According to r2SCAN+rVV10, the reaction SiH3(nBu) → SiH2(nBu)* + H* (SiH3(nBu) = butylsilane) on clean (111) surface of copper (slab cell with a surface area of 0.88 nm²) (remark: not checked against measurements) has a reaction energy (from the separated reactants to the adsorbed products, with the surface annealed) of -1.54 eV.

According to optB88-vdW//rev-vdW-DF2, Si(CH₃)₃(N(CH₃)₂)* → Si(CH₃)₃* + N(CH₃)₂* on the Mo(110) surface (remark: not checked against measurements) has a reaction energy (each species adsorbed separately) of -0.92 eV.